Computed values

[r2SCAN+rVV10] amorphous SiO2 slab bearing 4.1 OH per square nanometer of surface, band of the Si-O stretch of OH bonded to Si (the lower in wavenumber of 2 such; one mode per cell) at the reacting site after the step O-H* + SiMe3(NC4H8) → O-SiMe2(NC4H8)* + CH4, 1.5 nm² cell (remark: such values missed their lab check in r2SCAN+rVV10; one small patch, and a learned potential made the glass; the product may have lower forms): ν̃_harm = 933 cm-1
[r2SCAN+rVV10] β-Si3N4(0001) with 6.0 NH2 and 6.0 NH per nm², gain peak (mostly the antisymmetric N-H stretch of weakly hydrogen-bonded NH2 bonded to Si) in the infrared difference spectrum (after less before, reacting groups only, field normal to the surface, 20 cm-1 line width) of the step N-H* + SiMe3Cl → N-SiMe3* + HCl, 1.5 nm² cell (remark: such values missed their lab check in r2SCAN+rVV10; the product may have lower forms): ν̃_harm = 3619 cm-1